Calculated properties

| Formula | Symmetry | Case | Functional | Result |
|---|---|---|---|---|
| Zn₂VO₄ | Imma | (001)-oriented surface | r2SCAN+U | E_ads(H) on an anion -0.14 eV |
| Ag₁₆BiAl₁₅Se₈S₂₄ | P1 | (11̄0)-oriented surface | DFT (r2SCAN) | surface energy 0.51 J m-2 |
| CaTm₂Te₄ | P2/m | - | r2SCAN+rVV10 | average volume per atom 33.4 Å³ per atom |
| Sn5W8O22 | P63/m | - | hybrid DFT (HSE06) | ΔEf -1.80 eV atom⁻¹ |
| kagome-staircase Ni₃V₂O₈ | - | v_O⁰ center | DFT (r2SCAN) | net magnetic moment of the vacancy supercell relative to the pristine supercell -2 μB |
| Zr₁₀MnBi₅ | I422 | - | DFT (r2SCAN) | ΔEf -0.42 eV atom⁻¹ |
| CrCoSi | Pnma | - | DFT (r2SCAN) | K0 169 GPa |
| PtBiSb | P213 | (100) surface | DFT (r2SCAN) | E_ads(H) from r2SCAN -0.05 eV; E_ads(S) from r2SCAN 0.07 eV; r2SCAN-calculated ΔΔE_ads(H − S) -0.12 eV |